Calculated properties

ωB97M-V//ωB97X-D3(BJ) run on gaseous Zn(OMe)2, name: dimethoxozinc finished: O 2p contribution to the orbital from which the electron is removed in vertical ionisation = 78 %, H 1s contribution to the orbital from which the electron is removed in vertical ionisation = 13 %, C 2p contribution to the orbital from which the electron is removed in vertical ionisation = 4 %, r.m.s. radius of the orbital that loses an electron on vertical ionisation = 1.5 Å
ωB97M-V//ωB97X-D3(BJ) run on gaseous PbOF2, name: difluorooxolead finished: O 2p contribution to the orbital from which the electron is removed in vertical ionisation = 93 %, r.m.s. radius of the orbital that loses an electron on vertical ionisation = 1.1 Å
ωB97M-V//ωB97X-D3(BJ) run on gaseous Sn(OMe)4, name: tetramethoxotin finished: O 2p contribution to the orbital from which the electron is removed in vertical ionisation = 78 %, H 1s contribution to the orbital from which the electron is removed in vertical ionisation = 14 %, C 2p contribution to the orbital from which the electron is removed in vertical ionisation = 6 %, r.m.s. radius of the orbital that loses an electron on vertical ionisation = 1.9 Å
ωB97M-V//ωB97X-D3(BJ) run on gaseous ClO3F, name: fluorotrioxochlorine finished: O 2p contribution to the orbital from which the electron is removed in vertical ionisation = 100 %, r.m.s. radius of the orbital that loses an electron on vertical ionisation = 1.5 Å
ωB97M-V//ωB97X-D3(BJ) run on gaseous POCl, name: chlorooxophosphorus finished: O 2p contribution to the orbital from which the electron is removed in vertical ionisation = 41 %, Cl 3p contribution to the orbital from which the electron is removed in vertical ionisation = 26 %, P 3s contribution to the orbital from which the electron is removed in vertical ionisation = 17 %, P 3p contribution to the orbital from which the electron is removed in vertical ionisation = 12 %, r.m.s. radius of the orbital that loses an electron on vertical ionisation = 1.7 Å
ωB97M-V//ωB97X-D3(BJ) run on gaseous Mn(OH)2, name: dihydroxomanganese finished: O 2p contribution to the orbital from which the electron is removed in vertical ionisation = 56 %, Mn 3d contribution to the orbital from which the electron is removed in vertical ionisation = 30 %, Mn 4s contribution to the orbital from which the electron is removed in vertical ionisation = 11 %, r.m.s. radius of the orbital that loses an electron on vertical ionisation = 1.7 Å
ωB97M-V//ωB97X-D3(BJ) run on gaseous Si(OH)2(OEt), name: ethoxodihydroxosilicon finished: O 2p contribution to the orbital from which the electron is removed in vertical ionisation = 30 %, Si 3s contribution to the orbital from which the electron is removed in vertical ionisation = 30 %, Si 3p contribution to the orbital from which the electron is removed in vertical ionisation = 29 %, vacated-MO fraction outside the free atoms' occupied AO shells (vertical ionization) = 7 %, r.m.s. radius of the orbital that loses an electron on vertical ionisation = 1.6 Å